Computed values

Within DFT (LDA), a sheet of CrI3 (R-3) (1 layer) is found to have a highest spin moment of any atom of 2.842 μB, a spin-orbit-induced magnetic anisotropy energy (positive for an easy axis) of 0.188 meV/atom, a MAE per unit area of the film (positive for easy axis) of 0.578 mJ/m² and an orbital magnetic moment of the most magnetic element of 0.097 μB. Within DFT (r2SCAN), Si substituting for Bi in LaBiAl2O6 (Imm2) (1 in 4) (remark: doubtful: the result may have an error that comes from the set-up or the analysis) is found to have a highest spin moment of any atom of 0.194 μB. the VMnInF₆ (112̄0) surface (P312) (8.2 Å film) was studied in PBEsol+U, where its highest spin moment of any atom equals 4.701 μB. RhOsSr₂O₆ (R3̄) was studied in LAK, where its highest spin moment of any atom equals 2.151 μB. Within MVS, MoNa₂F₆ (P3̄1m) is found to have a highest spin moment of any atom of 1.747 μB. Within HISS, the (101) surface of BaSr2Fe2O6 (I4/mmm) (3.8 Å film) (remark: not the ground state) is found to have a highest spin moment of any atom of 3.951 μB. Within DFT (r2SCAN), the (100) surface of Li3UO4 (I4/mmm) (4.4 Å film) is found to have a highest spin moment of any atom of 1.090 μB. Li₁₆PbNa₁₅S₁₆ (I4mm) was studied in vdW-DF2, where its highest spin moment of any atom equals 0.431 μB. the CrWO₄ (010) surface (Cmmm) (10.0 Å film) was studied in HSE03 (remark: not the ground state), where its highest spin moment of any atom equals 2.694 μB. Within r2SCAN+rVV10, TcCoCl₆ (P3̄1m) is found to have a highest spin moment of any atom of 2.539 μB. Within hybrid DFT (HSE06), Y2CoS (P21/m) is found to have a highest spin moment of any atom of 1.571 μB. Within PBEsol+SOC, double perovskite NbCrSr₂O₆ (remark: not the ground state) is found to have a highest spin moment of any atom of 2.625 μB and a largest magnitude of the atomic orbital moment μL of 0.036 μB. Within DFT (PBEsol), the alpha-NdB₃O₆ (100) surface (7.9 Å film) is found to have a highest spin moment of any atom of 2.903 μB. Within optB86b-vdW, MoBr₄ (C2/m) is found to have a highest spin moment of any atom of 0.626 μB. A neutral missing phosphorus atom (site 3 of 8) in ordered In₀.₃₇₅Al₀.₆₂₅P (R3m) (48-atom cell) was studied in r2SCAN+D3(BJ), where its highest spin moment of any atom equals 0.091 μB. Mn substituting for Hf in cotunnite HfO2 (Pnma) (1 in 8) was studied in HISS (remark: doubtful: differences from other cells or methods may come from unequal k-meshes, smearings or other settings), where its highest spin moment of any atom equals 2.851 μB.